Calculated properties

crystal, space group, system, theory, remark, result
"orthorhombic antipolar ZrO2 (space group No. 61, Pbca) containing gadolinium on 12.5% of its cation sites and charge-balancing oxygen vacancies on 3.12% of its O sites", -, "clamped to the polar phase's (111) plane at +2% biaxial strain, in its own lowest orientation, one quasi-random Zr28Gd4O62 cell", DFT-r2SCAN, not checked against measurements, smallest pseudocubic lattice constant 5.154 angstrom; b_pc (a_pc ≤ b_pc ≤ c_pc) 5.211 angstrom; longest cell edge in the pseudocubic setting 5.316 angstrom
adsorbed Nb4 cluster on an α-cristobalite SiO2(101) slab with areal densities of 2.4 nm⁻² for OSi(CH3)3 and 2.4 nm⁻² for OH, -, lowest flat-lying form, r2SCAN+rVV10, may include a change of the surface itself; an atom lies within the surface, "closest Nb···Nb contact within the cluster 2.31 angstrom; shortest distance to a surface H atom 2.09 angstrom; q_B(cluster) 1.51 e; sum of the Hirshfeld spin moments of the cluster atoms 1.6 Bohr magnetons; E_adh, frozen free-cluster reference (positive = bound) 2.68 eV"
interstitial H in amorphous In-Ga-Zn oxide (In:Ga:Zn = 1:2:1), -, 171-atom sample no. 6, r2SCAN + transition-state theory, "a learned potential made the glass; the activation energy is too high, to judge by measurements", "Arrhenius E_a of defect diffusivity D, charge +1, 100–400 °C 0.85 eV; log10 of the Arrhenius prefactor of the diffusivity in cm²/s for charge +1 between 100 and 400 °C -2.2"
reaction Co(acac)2* → Co(acac)* + acac* on Al/Co-terminated CoAl(110), -, acac: acetylacetonate, harmonic transition-state theory on r2SCAN+rVV10//rev-vdW-DF2, "the same calculation in rev-vdW-DF2 missed its lab check on barriers; the energy of spin polarization is rev-vdW-DF2's; may be bound too weakly, as this method favours another spin; the slab's lower magnetic state isn't used", log10 of the reactive sticking coefficient at 300 °C 0.0
non-crystalline Ga-Zn oxide of metal composition Ga:Zn = 2:1, -, "Zn atom (bonded to 4 O; 3.72 Å from the defect) at an O vacancy (charge 0; the missing O was bonded to 2 Ga and 1 Zn; nearest metals Ga at 1.5 Å, Ga at 1.7 Å, Zn at 2.6 Å, Zn at 3.2 Å and Ga at 3.6 Å)", DFT-r2SCAN, "such values missed their lab check; a learned potential made the glass; the sign means little, as η is near 1", ⁶⁷Zn quadrupole coupling C_Q (eQV_zz/h) -12.9 MHz; asymmetry parameter of the nuclear quadrupole interaction 1
"Zn-Ti co-doped h-BN-like AlN (16.7% Zn, 16.7% Ti of cation sites), constrained to be planar", -, "clamped to the wurtzite phase's (0001) plane at +1% biaxial strain, one quasi-random Al32Zn8Ti8N48 cell", DFT-PBEsol, the same calculation in HSE06 missed its lab check, computed band gap (counting any defect levels) 0.23 eV
GeSe2 glass, -, "reaction Ge-Se + HCl → Ge-Cl + H-Se of one molecule with one Ge-Se bond, lowest found in a search over such bonds", PBE0-D3(BJ) on r2SCAN+rVV10 geometries, "barely checked against measurements; a learned potential made the glass; probably about 0.2 eV too low, to judge by coupled cluster on molecules", energy of the activated complex relative to the free gas and the bare glass 0.17 eV
gas-phase formation of Sn(CH3S)(CH3)3 and CH4 from Sn(CH3)4 and CH3SH by protonolysis, -, -, transition-state theory with Eckart tunneling on CCSD(T)//ωB97X-D3(BJ), "the same calculation in ωB97M-V missed its lab check on rates; its basis overbinds saddles with such heavy atoms, so the barrier is probably too low", log₁₀[k_∞(100 °C)/(cm³ molec⁻¹ s⁻¹)] -36.2; log₁₀[k_∞(200 °C)/(cm³ molec⁻¹ s⁻¹)] -31.6; log₁₀[k_∞(300 °C)/(cm³ molec⁻¹ s⁻¹)] -28.5; log₁₀[k_∞(400 °C)/(cm³ molec⁻¹ s⁻¹)] -26.3
the aqueous cleavage of the Hf-O bond of Hf(OH)3-OAl(OH)2(H2O) (a cluster model of doped or mixed HfO2) by HF with H3O⁺, -, "3 further explicit waters, etchant at 1 mol/L, its parts already together, a path on which the metal first binds the new group", PBE0-D3(BJ)/SMD//B3LYP-D4, "this method missed its lab check; the metal has fewer neighbors than in many solids, so may react far more easily than its film; the metal may hold too few waters; ωB97M-V's barriers on metals are below measured ones; forms with a further bridge, which can be much lower, were left out", log10 of the reaction rate per bond in 1/s from the Eyring equation at 25 °C with the preassociated etchant complex at 1 M 4.6
ordered Hf0.5Zr0.5O2, Pc, "(Mg_Hf + v_O) complex, on the O site with 2 Hf + 1 Zr neighbours at a mean 2.11 Å, net spin 1 μB at charge -1 and 0 μB at charge -2, in a metastable form at charge -2", DD-r2SCAN, such values missed their lab check, classical (Franck-Condon) emission energy for radiative electron capture at charge -1 0.23 eV; vertical photoionization energy for electron emission from charge state -2 2.08 eV
clean 2×1-reconstructed Si(001) surface, -, "gain peak (mostly the scissor of PH2 bonded to Si) in the infrared difference spectrum (after less before, reacting groups only, field normal to the surface, 20 cm-1 line width) of the step PH3(g) → PH2* + H* (at the two atoms of one dimer (bare Si and bare Si)), 2.4 nm² cell", r2SCAN+rVV10, not checked against measurements; the product may have lower forms, increase in infrared intensity per cell (equivalent single line of the same height) 2.1 km/mol
hydroxylated wurtzite ZnO(0001) surface with 5.6 OH per nm² in bridge sites, -, "O atom (in CH3O; bonded to C, and to 3 Zn of the surface) of the adsorbed product of the step OH* + MeOH → OMe* + H2O, coverage 0.92 per nm²", PBEsol ΔSCF on r2SCAN+rVV10 geometries, the slab has an unscreened polarization field; the slab's own field lowers the top's lines by roughly 0.2 eV against the substrate's; the product may have lower forms, BE(O 1s) relative to E_vac of the surface prior to adsorption (single-line experimental calibration) 534.48 eV; E_B(O 1s) − E_B(substrate O 1s) 0.95 eV
aqueous OH⁻ attack on the Si-H bond in SiH(CH3)2-H as a cluster model of hydrogen-rich SiC or SiCO, -, "3 further explicit waters, etchant at 1 mol/L, associative path", PBE0-D3(BJ)/SMD//B3LYP-D4, this method missed its lab check; the change with temperature is unreliable, log10 of the Eyring rate constant per bond (s⁻¹) at 80 °C and 1 M etchant 0.0
perovskite (SrHfO3)_8 cell with Bi occupying 1 and Li occupying 1 of the Sr positions, -, "lowest arrangement found, stress-free, space group Pm, pseudocubic axes a ≤ b ≤ c, single domain at 0 K and fixed strain", DFT-PBEsol, "the same calculation in r2SCAN+rVV10 missed its lab check; a very soft mode makes the permittivity uncertain along one axis; the cell is polar, so this may be a frozen ferroelectric's response", average static dielectric constant 47.9; zero-frequency relative permittivity along a 40.3; static dielectric constant along b 28.5; static permittivity ε_c 75.1
reaction AlCl3* → AlCl2* + Cl* on Al-terminated RuAl(100) precovered with 1.9 tmm per nm², -, "1.07 nm² cell, tmm: trimethylenemethane", rev-vdW-DF2, the saddle has no imaginary mode on a rigid slab; the saddle is mainly another motion than the bond's breaking, Al-Cl bond length in the transition state (breaking bond) 4.00 angstrom; net adsorbate charge at the transition state from Bader analysis -1.58 e; ΔZPE‡ (forward) -0.03 eV
O vacancy near the Si(001)/SiO2 boundary (model no. 3), -, "5.7 Å into the amorphous SiO2 from interface 1, total charge 0, reaction: Si-Si + H2O → Si-OH + H-Si", r2SCAN + harmonic transition-state theory, "one path at one site in one model; only H's modes are counted, with one too many at the saddle; no tunnelling; not checked against measurements", "forward kinetic isotope effect, k_H/k_D, at 125 °C 1.8; forward kinetic isotope effect, k_H/k_D, at 400 °C 1.4; reverse H/D kinetic isotope effect at 125 °C 0.9; reverse H/D kinetic isotope effect at 400 °C 1.0"
gaseous AlH3(PMe3), -, name: trihydrido(trimethylphosphine)aluminium, binary-encounter-Bethe (BEB) theory on G0W0 levels//ωB97X-D3(BJ), not checked against measurements, total ionisation cross section σ_ion for 70 eV electrons 17.7 Å²; total ionisation cross section σ_ion for 100 eV electrons 16.6 Å²; total ionisation cross section σ_ion for 200 eV electrons 12.6 Å²; total ionisation cross section σ_ion for 500 eV electrons 7.09 Å²; total ionisation cross section σ_ion for 1000 eV electrons 4.23 Å²
"In-Ga-Zn oxide (amorphous, 1:4:1 metal atomic ratio)", -, "O atom (neighbours Ga at 1.89 Å (which has 4 O), Ga at 1.94 Å (4 O), Ga at 2.00 Å (6 O), Zn at 2.26 Å (5 O)), defect-free, quenched sample 8, 1 eV broadening, energy scale calibrated to ZnO's measured peak", r2SCAN with half a core hole, such values missed their lab check; a learned potential made the glass, O K-edge absorption onset at a cross section of 0.25 Mb 532.98 eV; center of mass of the O K-edge XAS spectrum between 528 and 548 eV 539.31 eV; O K-edge XAS peak position (1st of 3 peaks) 534.7 eV; O K-edge XAS peak position (peak 2 of 3) 539.6 eV; hν at O K-edge XAS peak 3 of 3 545.2 eV
non-crystalline In-Ga oxide of metal composition In:Ga = 1:5, -, "Ga atom (neighbours O at 1.82, 1.84, 1.89 and 1.91 Å; nearest metal Ga at 2.95 Å), defect-free, quenched sample 5", HSE06 ΔSCF on r2SCAN geometries, not checked against measurements; a learned potential made the glass, Ga 2p core-level binding energy shift relative to the Ga average in the defect-free film 0.08 eV
β-Si3N4(0001) with 6.0 NH2 and 6.0 NH per nm², -, "band of the Si-C stretch of CH3 bonded to Si (the lower in wavenumber of 2 such; one mode per cell) at the reacting site after the step N-H* + SiMe2(NMe2)2 → N-SiMe(NMe2)2* + CH4, 1.5 nm² cell", r2SCAN+rVV10, the product may have lower forms, average interatomic distance in the bonds that stretch 1.871 angstrom; Cartesian spring constant between the bonded atoms along the internuclear axis 14.3 eV/Å²; contrib. of named motion to band 29 %
neutral Tc atom interacting with a neutral Re atom in vacuum, -, "lowest electronic state found, relative to the separate atoms", scalar-relativistic MP2, "not checked against measurements; lacks spin-orbit coupling, which matters here; less sure, as one determinant describes the pair poorly", V(r = 1.2 Å) 78.76 eV
non-crystalline Ga-Zn oxide of metal composition Ga:Zn = 1:5, -, "Ga atom (bonded to 4 O; 3.84 Å from the defect) at interstitial H (charge +1; as a hydroxyl; nearest metals Zn at 2.5 Å, Zn at 2.6 Å, Zn at 2.6 Å, Zn at 2.7 Å and Zn at 2.7 Å)", LAK on r2SCAN geometries, such values missed their lab check; a learned potential made the glass; includes a lasting rearrangement of the glass, C_Q(⁷¹Ga) 13.1 MHz
amorphous In-Ga-Zn oxide (In:Ga:Zn = 5:1:3), -, "O atom (bonded to 3 In and 1 Ga; 3.34 Å from the defect) at an O vacancy holding one H (charge -1; as H on metal; the missing O was bonded to 2 In and 2 Zn; nearest metals In at 1.7 Å, In at 2.0 Å, Zn at 2.3 Å, Zn at 2.9 Å and Ga at 3.6 Å)", HSE06 on r2SCAN geometries, "such values missed their lab check; a learned potential made the glass; it may ionize in a larger cell; metals trap two of the electrons, and in HSE06 such forms are almost never as stable as charge +1", nuclear quadrupole coupling constant C_Q of ¹⁷O -2.77 MHz
B2H6 adsorbed on single-layer WSe2 without a substrate, -, "coverage 0.66 per nm², intact", r2SCAN+rVV10, not checked against measurements, E_ads (negative for stable adsorption) -0.22 eV
Cu in place of one N atom in the top plane of the TiN(100) surface, -, Cu relaxes off the site, r2SCAN+rVV10 on rescaled rev-vdW-DF2 geometries, the same calculation in rev-vdW-DF2 missed its lab check on pure metals, "substitution energy of Cu for N, Cu from solid Cu, N returned to gaseous NH3 minus 3/2 H2 3.13 eV"
amorphous W30Si45C25, -, "melt-quenched, atoms at rest", LDA + Kubo-Greenwood on PBEsol geometries, the same calculation in r2SCAN missed its lab check on glasses; glasses richer in Si come out far too low; some light atoms bonded to each other; a learned potential made the glass, residual resistivity 275 uOhm cm
amorphous SiC:H with a hydrogen content of 42 at.% (simulation cell Si40C44H60), -, "reaction Si-Si + CH3OH → Si-OCH3 + H-Si of one molecule with one Si-Si bond, at one 2.39 Å bond picked for a low transition state, with the attacked Si bonded to 2 C and 2 Si, and the leaving Si to 1 H, 2 C and 1 Si at angles of 98°, 116° and 116° to the bond", r2SCAN+rVV10, this method missed its lab check on reaction energies; the glass is a bond-switching model, "Δ_rE relative to the infinitely separated molecule and glass, negative if exoergic -0.38 eV"
the transition state of the gas-phase ligand exchange SnCl2 + Al(C2H5)3 → Sn(C2H5)Cl + Al(C2H5)2Cl, -, "singlet path, step 2 of 2", ωB97X-D3(BJ), -, length of the Sn–Cl bond that is cleaved in the reaction 2.75 angstrom; Sn-Cl MBO (bond broken on reaction) 0.35; length of the Al–C bond that is cleaved in the reaction 3.04 angstrom; Al-C MBO (bond broken on reaction) 0.09; separation of the tin and carbon atoms between which the reaction forms a bond 2.20 angstrom; MBO(Sn–C) for the bond formed during the reaction 0.93
gaseous Sc(iPr)Cl2, -, name: dichloro(isopropyl)scandium, PBE0-D3(BJ)//ωB97X-D3(BJ), not checked against measurements, ionisation energy (vertical) 8.64 eV; adiabatic ionization energy (AIE) including structural rearrangement of the cation 7.83 eV; electron affinity at the fixed neutral geometry 0.74 eV; adiabatic EA (anion rearranges during geometry optimization) 1.17 eV; vertical detachment energy of the isomerized anion 1.58 eV
Ga2O3 in the amorphous phase, -, "O atom (neighbours Ga at 1.80 Å (which has 3 O), Ga at 1.83 Å (4 O), Ga at 2.17 Å (5 O); 2.6 Å from the defect) at an O vacancy holding two H (charge 0; as two H on metals; the missing O was bonded to 3 Ga; nearest metals Ga at 1.8 Å, Ga at 1.9 Å, Ga at 2.0 Å, Ga at 2.8 Å and Ga at 3.2 Å)", LAK ΔSCF on r2SCAN geometries, not checked against measurements; a learned potential made the glass, O 1s core-level binding energy shift relative to the O average in the defect-free film -0.25 eV
Zr2Al2O7 glass, -, "reaction Al-O + H2 → Al-H + H-O of one molecule with one Al-O bond, at one 1.83 Å bond picked as typical, with the attacked Al bonded to 5 O, and the leaving O to 2 Al and 1 Zr at angles of 105° and 152° to the bond", transition-state theory on r2SCAN+rVV10, not checked against measurements; a learned potential made the glass; other bonds change too; the search is unsure in glasses with a metal; no tunnelling or back reaction, "log10 of the reaction rate constant k in s⁻¹ at 400 °C, starting from the molecular precursor state beside the bond 1.5; log₁₀ of the pseudo-first-order rate constant per bond in s⁻¹, in equilibrium with gas at 1 bar and 400 °C -9.7; log10 of the reaction rate constant k in s⁻¹ at 900 °C, starting from the molecular precursor state beside the bond 5.9; log₁₀ of the pseudo-first-order rate constant per bond in s⁻¹, in equilibrium with gas at 1 bar and 900 °C -2.9"
HfSiO4, I41/amd, "vanadium (V, which isn't a vacancy) on Hf's site, charge -2, spin 3/2, about C2v symmetry, nucleus: V with 6 O at 2.12 to 2.22 Å, part of the defect and with the most spin", DFT-HSE06, "transition-metal guests' couplings missed their lab check; the orbital term is left out, and may be large", weakest principal component of the vanadium-51 hyperfine coupling -147 MHz; second-strongest principal component of the vanadium-51 hyperfine coupling -156 MHz; principal ⁵¹V hyperfine coupling constant of largest magnitude -164 MHz; core part of the ⁵¹V Fermi-contact hyperfine constant A_FC -231 MHz